diamond cubic silicon in Fd-3m, No. 227, (Ga_Si–N_Si) defect complex; HSE (remark: shallow levels aren't counted); only stable charge state 0 e